First-principles data

Calculations on MoPt2Au2 (space group P-3m1) (+1% uniaxial strain along [1-100]) with r2SCAN (remark: without LO-TO splitting) yield an ω_max(Γ) of 233 cm⁻¹.